First-principles data

anatase TiO₂:Si (1 Si_Ti per 8 f.u.), (001)-oriented film under +2% biaxial strain, space group P4̄2m
functional: DD-PBE0 on r2SCAN+rVV10 geometries
remark: not checked against measurements
calculated E_g: 3.13 eV